CaI2 (space group Pnnm), (001) surface, 13.7 Å film by GGA-PBEsol => surface energy 0.3 J/m²
CuInO2 (space group R3m), (11-20) surface, 7.0 Å film by GGA-PBE => surface energy 0.6 J/m²
monoclinic HfLa2BaO6(001) slab (space group P21/c, monoclinic), t_film = 8.7 Å by GGA-PBEsol => surface energy 1.0 J/m²
LaNi2Ge2 (space group I4/mmm), (100) surface, 6.2 Å film by r²SCAN (remark: doubtful: it includes the strain energy of another functional's geometry) => surface energy 1.4 J/m²
tetragonal Ti2CN(110) slab (space group P4/mmm, tetragonal), t_film = 4.2 Å by LDA (remark: doubtful: it includes the strain energy of another functional's geometry) => surface energy 2.1 J/m²
cubic Cu(111) slab (space group Fm-3m, cubic), t_film = 10.3 Å by PBE+D3 (remark: doubtful: it includes the strain energy of another functional's geometry) => surface energy 2.2 J/m² [expt.: Cu (Fm-3m): mean surface energy = 1.78 J/m²]
hexagonal ordered Hg0.5Zn0.5S(10-10) slab (space group P63mc, hexagonal), t_film = 6.8 Å by PET-OMat-S (machine-learned potential) => surface energy 0.2 J/m²
orthorhombic Pb2SnSe2Te(100) slab (space group Immm, orthorhombic), t_film = 6.5 Å by GGA-PBEsol => surface energy 0.5 J/m²
Pb3CdTe4 (space group R-3m), (11-20) surface, 11.2 Å film by r²SCAN (remark: doubtful: it includes the strain energy of another functional's geometry) => surface energy 0.3 J/m²
hexagonal PtRu(11-20) slab (space group P-6m2, hexagonal), t_film = 9.6 Å by r2SCAN+rVV10 (remark: doubtful: it includes the strain energy of another functional's geometry) => surface energy 2.8 J/m²
OsCoSb4 (space group P2/m), (110) surface, 5.6 Å film by LDA => surface energy 0.7 J/m²
tetragonal Pd4Se(001) slab (space group P-421c, tetragonal), t_film = 8.5 Å by PET-OMat-S (machine-learned potential) => surface energy 1.1 J/m²